Computed values

crystal & symmetry & theory & remark & formation energy referenced to the F-43m phases of TiRuAl2 and TiFeAl2 [meV per atom] \\
\hline
Al8Ru3FeTi4 & P-43m, #215 & ωB97X & doubtful: it includes the strain energy of another functional's geometry & 1.559 \\